Simulation summary

Formula, Symmetry, System, Functional, Remark, Result
cubic MgZn₃Se₄, P4̄3m, "Mo substituting for Zn (Mo_Zn), chemically ordered alloy, elemental reservoirs (Δμi = 0 for all species)", HSE06, a hybrid suits this metal reservoir poorly; not checked against measurements, defect formation energy with EF halfway between the VBM and CBM 2.91 eV; stable charge state q at midgap EF 1 e; formation energy at the VBM for charge state +2 0.76 eV; formation energy at the VBM for charge state +1 1.59 eV; formation energy at the VBM for charge state 0 3.19 eV; formation energy at the VBM for charge state -1 5.72 eV
amorphous indium gallium zinc oxide with an atomic ratio of In:Ga:Zn = 1:3:6, -, "O atom (bonded to 1 Ga and 3 Zn; 3.34 Å from the defect) at an O vacancy (charge +2; the missing O was bonded to 1 Ga and 3 Zn; nearest metals Ga at 2.0 Å, Zn at 2.1 Å, Zn at 2.7 Å, Zn at 2.8 Å and Ga at 3.4 Å)", LAK on r2SCAN geometries, such values missed their lab check; a learned potential made the glass, ¹⁷O NMR quadrupolar coupling parameter C_Q 2.33 MHz
upward diffusion of subsurface oxygen at the Al/Ru-terminated (110) facet of RuAl, -, "oxygen overlayer of 5.3 atoms/nm² (4 per cell), most loosely bound atom migrating from its most stable interstitial site in the top 2.15 Å to its most stable adsorption site, others left adsorbed", r2SCAN+rVV10 on rescaled rev-vdW-DF2 geometries, not checked against measurements; the slab may have a lower magnetic state, overall activation energy (no ZPE) 0.14 eV
elementary step CCCC(CF)O* → CCCC(C)O* + F* on the Al/Cu-terminated θ-CuAl₂(101) surface, -, -, harmonic transition-state theory on r2SCAN+rVV10//rev-vdW-DF2, "the same calculation in rev-vdW-DF2 missed its lab check on barriers; the surface itself rearranges; the barrier may be far too high, as the top wasn't joined to the reactant; no saddle, as the path falls straight to the products", log10 k_fwd (s⁻¹) at 200 °C 8.0; log10 k_fwd (s⁻¹) at 300 °C 8.9; log10 k_fwd (s⁻¹) at 400 °C 9.6
Mo(110) (clean surface), -, "surface Mo atom (bonded to 10 Mo, and to Si of the adsorbate; level with the adsorbate-free surface's top heavy atom; one of 2 alike) beside reacted SiH3 (split into SiH (on Mo) and 2 × H (on Mo)), θ = 0.89 nm⁻²", r2SCAN+rVV10, other products may be lower, minimum bond distance r_min(Mo–Mo) 2.66 Å; longest Mo-Mo bond distance 3.28 Å; Mo–Si bond length to the adsorbate 2.44 Å
layer of (100)-oriented o-Hf₀.₅Zr₀.₅O₂ with an amorphous SiO₂ underlayer, -, "O vacancy (charge -2; 0.4 Å into the orthorhombic Hf0.5Zr0.5O2 from the interface; nearest its centre are Si at 1.0 Å, Zr at 2.1 Å and Hf at 2.2 Å) in a stack", PBEsol on HSE06 geometries, atoms' shifts narrowly missed their lab check; one small model of the interface; the alloy is an ordered stand-in, "Si 2p ΔBE due to the defect (initial state, single atom, r = 3.5 Å from the defect centre) -0.80 eV; O 1s ΔBE due to the defect (initial state, single atom, r = 3.6 Å from the defect centre) -0.65 eV; O 1s ΔBE due to the defect (initial state, single atom, r = 3.8 Å from the defect centre) -0.37 eV; Hf 4f ΔBE due to the defect (initial state, single atom, r = 3.8 Å from the defect centre) -0.55 eV"
amorphous In-Ga oxide (In:Ga = 2:1), -, "Ga atom (bonded to 6 O; 2.55 Å from the defect) at interstitial H (charge -1; as a hydroxyl; nearest metals Ga at 2.6 Å, In at 2.7 Å, In at 2.7 Å, In at 2.8 Å and Ga at 3.0 Å)", HSE06 on r2SCAN geometries, "such values missed their lab check; a learned potential made the glass; it may ionize in a larger cell; metals trap two of the electrons, and in HSE06 such forms are almost never as stable as charge +1; the sign means little, as η is near 1", ⁷¹Ga quadrupole coupling constant (C_Q) 20.7 MHz
Ru2Si, Pnma, "free-standing 0.61 nm diameter [100] nanowire, 12 atoms per repeat, as Ru8Si4, 300 K, current along the wire", RPBE on rescaled r2SCAN geometries, not checked against measurements; functionals differ widely on its moments; very sensitive to the Fermi level, "ballistic Landauer conductance 2.57 G₀; ballistic electrical conductance divided by cross-section area 0.657 ×10¹⁵ S/m²; ballistic G/A as a fraction of the bulk value 1.31; fraction of bulk conductivity at the same constant scattering time 0.772; max(Gup, G_down)/G_total in the ballistic limit 50 %"
hydroxylated monoclinic HfO₂(1̄11) with terminal and bridging OH densities of 2.3 and 2.3 nm⁻² respectively, -, "band of the O-H stretch of hydrogen-bonded OH bonded to two Hf (the higher in wavenumber of 2 such; one mode per cell) at the reacting site after the step O-H* + O-Hf(OH)3* → (O)2Hf(OH)2* + H2O (earlier: HfCl4 binds at O-H and loses Cl as HCl, then H2O replaces the grafted group's Cl with OH, releasing HCl (three times)), cell area 1.3 nm²", r2SCAN+rVV10, not checked against measurements; the product may have lower forms, IR intensity per cell with the field normal to the surface 12 km/mol
hexagonal La2O3, P-3m1, "F on O's site next to Si on La's site, charge 0, at a 4-fold site of O, C1 but nearly Cs symmetry", HSE06 at r2SCAN's lattice, -, mean separation of the defect's silicon atom from 2 neighbouring oxygen atoms 1.727 Å; mean separation of the defect's fluorine atom from 3 neighbouring lanthanum atoms 2.466 Å
cubic Sc₂O₃, Ia3̄, "vacancy–Al complex (Vac_Sc–Al_Sc), charge 0, C1 symmetry, local vibrational mode: the highest of 2 found about its light atoms, mainly a stretch of O-O", r2SCAN, -, kinetic energy distribution (KED) fraction for the O atom in the defect 0.50; fraction of the mode's kinetic energy on one O atom 1.33 Å from the defect O atom 0.50; displacement angle θ relative to ⟨110⟩ (defect O) 4 °
gaseous ZnS, -, name: zinc monosulfide, binary-encounter-Bethe (BEB) theory on G0W0 levels//ωB97X-D3(BJ), not checked against measurements, total electron-impact ionization cross section at 10 eV 0.652 Å²; total electron-impact ionization cross section at 12 eV 1.71 Å²; total electron-impact ionization cross section at 15 eV 3.22 Å²; total electron-impact ionization cross section at 20 eV 4.99 Å²; total electron-impact ionization cross section at 30 eV 7.09 Å²; total electron-impact ionization cross section at 50 eV 8.27 Å²
amorphous indium gallium zinc oxide with an atomic ratio of In:Ga:Zn = 1:4:1, -, "O atom (neighbours Ga at 1.81 Å (which has 4 O), Zn at 1.88 Å (4 O), Zn at 2.05 Å (4 O); 2.63 Å from the defect) at an O vacancy (charge +2; the missing O was bonded to 2 In and 1 Ga; nearest metals In at 2.3 Å, Ga at 2.7 Å, In at 2.8 Å, Ga at 3.1 Å and Ga at 3.3 Å)", LAK ΔSCF on r2SCAN geometries, "not checked against measurements; a learned potential made the glass; without the cell's charged background, about 0.2 eV higher per unit of positive charge", ΔEB(O 1s) with respect to the pristine-film O average -0.44 eV
hydroxylated (101) face of α-cristobalite SiO₂ with 4.9 OH nm⁻² present as single silanols, -, "band of the Si-O stretch of O bonded to Ge and Si (mixed with the Ge-O stretch of O bonded to Ge and Si; one mode per cell) at the reacting site after the step Ge-O-H* + Hf(NMe2)4 → Ge-O-Hf(NMe2)3* + HNMe2 (earlier: GeCl4 binds at O-H and loses Cl as HCl, then H2O replaces the grafted group's Cl with OH, releasing HCl (three times)), cell area 1.6 nm²", r2SCAN+rVV10, not checked against measurements; the product may have lower forms, IR intensity per cell with the field normal to the surface 180 km/mol
the aqueous reaction H2O2 + Si(OH)3(OSiF2(OH)) → SiF2(OH)(OOH) + Si(OH)4, -, "undissociated molecules at 1 mol/L in pure water, no explicit solvent", LC-ωPBE-D3(BJ)/SMD//B3LYP-D4, checked against only a few measurements, Gibbs free energy of reaction at 25 °C 37.5 kJ mol⁻¹
amorphous indium gallium zinc oxide with an atomic ratio of In:Ga:Zn = 3:1:1, -, "O atom (neighbours Ga at 1.86 Å (which has 4 O), In at 2.06 Å (4 O), In at 2.18 Å (6 O)), defect-free quenched configuration #5", r2SCAN, not checked against measurements; a learned potential made the glass, initial-state O 1s core-level binding energy shift relative to the O average in the defect-free film -0.03 eV
wurtzite ZnO, -, "Na–Cu complex (Na_Zn–Cu_Zn), charge -1, spin 1/2, about Cs symmetry, nucleus: O with 1 Cu at 1.86 Å, 2 Zn at 1.92 Å and 1 Na at 2.22 Å, 1.86 Å from the atom with the most spin", HSE06, -, smallest-magnitude principal value of the ¹⁷O hyperfine tensor -12.5 MHz; ¹⁷O A-tensor eigenvalue of intermediate magnitude -12.7 MHz; principal component of A(¹⁷O) with the largest absolute value -66.4 MHz; core spin-polarisation contribution to A_iso(¹⁷O) 14.4 MHz
bare GaN(10-10), -, "C atom (bonded to H and 2 C; C-C 1.38 to 1.43 Å) of intact adsorbed Pt(MeCp)Me3, coverage 1.01 per nm²", r2SCAN ΔSCF on r2SCAN+rVV10 geometries, "its lab check passed, but had no case like this; partly dissociated, with a bond stretched by over 18%; at best metastable, as a reacted form is lower", "C 1s core ionization energy (relative to the vacuum level of the surface with no adsorbate, calibrated using one experimental peak) 289.15 eV"
amorphous WO3, -, "one He atom, at one cell's bottleneck, centred 3.44 Å from the nearest atom of the undisturbed glass, closest contact He to O 3.43 Å", PBE0-D3(BJ) on r2SCAN+rVV10 geometries, "not checked against measurements; a learned potential made the glass; its cells are open ones, with large voids; the top is approximate, as no saddle converged", "activation energy for permeation, from the gas phase to the top of the easiest path through the glass -0.02 eV; activation energy for diffusion, from the most stable site to the top of the easiest path through the glass 0.02 eV"
clean CaO(100) slab, -, "reaction Ca* + Htfac(g) → Ca(tfac)* + H* (on O) (tfac = trifluoroacetylacetonate) at a top Ca atom (originally bonded to 5 O), 1.37 nm² surface cell", ωB97M-V//r2SCAN+rVV10, not checked against measurements, reaction energy for uptake of the ligand -2.70 eV
"Si(100)-(2×1), with one NH2 and one H on each dimer, and every NH2 on the same side of the row", -, "surface Si atom (bonded to 3 Si, and to C of the adsorbate; 1.7 Å below the adsorbate-free surface's top heavy atom; one of 2 alike) beside reacted hexafluorobutadiene (turned into C4H4F6N2 (with H4N2 from the slab, on Si)), coverage 0.85 per nm²", r2SCAN on r2SCAN+rVV10 geometries, other products may be lower, "Bader effective charge of silicon in the ground state 0.52 e; Bader charge on Si in the core-hole state, including the charge of the hole -0.74 e; initial-state ΔBE(Si 2p3/2) range across like atoms (max − min) 0.08 eV"
the reaction SiOC(CF3)(CHC(CF3)(O))* → hfac* + Si* on Ir(100), -, hfac: hexafluoroacetylacetonate, optB88-vdW//rev-vdW-DF2, the same calculation in rev-vdW-DF2 missed its lab check, "intrinsic activation energy of the surface step, from the adsorbed reactant 0.40 eV"
monoclinic ZrO2, P21/c, "Ga on Zr's site next to Si on Zr's site, charge 0, spin 1/2, about C1 symmetry, nucleus: O with 1 Si at 1.64 Å, 1 Ga at 2.04 Å and 1 Zr at 2.19 Å, 4.25 Å from the atom with the most spin", r2SCAN on HSE06 geometries, "a lower, rearranged state exists", ¹⁷O CQ 2.99 MHz; integrated spin magnetization in the atom's Voronoi volume 0.027 electrons
monoclinic InGaZnO₄, P2/m, "Li–Ga complex (Li_Zn–Ga_Zn), Ga and Zn ordered in rows, charge +1, spin 1/2, about C1 symmetry, nucleus: Li with 4 O at 1.92 to 2.03 Å, part of the defect, 2.01 Å from the atom with the most spin", HSE06, -, a_iso(⁷Li) -3.15 MHz; axial component b of the ⁷Li hyperfine tensor (A∥ = A_iso + 2b) 2.62 MHz; ⁷Li quadrupolar coupling constant CQ -0.14 MHz; integrated spin magnetization in the atom's Voronoi volume -0.004 electrons; integrated p spin density inside the atomic PAW sphere -0.001 electrons